Simulation summary

Within PBEsol, a single W adatom at a close-packed step of Nb(110) (remark: the adatom is metastable, as it's lower once it enters or rearranges the surface) is found to have a minimum Nb distance at the step's foot of 2.42 Å, a Bader charge at the step's foot of -0.65 e and a Hirshfeld local magnetic moment magnitude at the bottom of the step of 0.00 μB.